Computed values

## TaNiRhIr (space group Pmmm, #47)
r2SCAN results
colour CIELAB (L*): 82
colour CIELAB (a*): -1
colour CIELAB (b*): -2
colour CIELAB (C*): 2

## Sc6Pt5In (space group Cmmm, #65)
r2SCAN results
colour CIELAB (L*): 70
colour CIELAB (a*): 7
colour CIELAB (b*): 19
colour CIELAB (C*): 20